## (Al,W)-codoped Hf$_{0.5}$Zr$_{0.5}$O$_{2}$ in the non-polar Pbcn phase, with Al on 12.5% and W on 6.25% of cation sites, unstressed, disorder represented by a single Hf$_{13}$Zr$_{13}$Al$_{4}$W$_{2}$O$_{64}$ quasirandom cell
r²SCAN+rVV10 results
CN_eff(W): 5.3
average bond length l$_{av}$ of W: 1.890 Å
CN_eff(O): 2.7
average bond length l$_{av}$ of O: 2.039 Å

## tetragonal polymorph of Hf$_{0.5}$Zr$_{0.5}$O$_{2}$ (P42/nmc) with 6.25% of its cation sites taken by Ba and 6.25% by W, unstressed, disorder represented by a single Hf$_{14}$Zr$_{14}$Ba$_{2}$W$_{2}$O$_{64}$ quasirandom cell
r²SCAN+rVV10 results
remark: the tetragonal cell is distorted, and is tetragonal only on average
CN_eff(W): 4.7
average bond length l$_{av}$ of W: 1.863 Å
CN_eff(O): 3.0
average bond length l$_{av}$ of O: 2.116 Å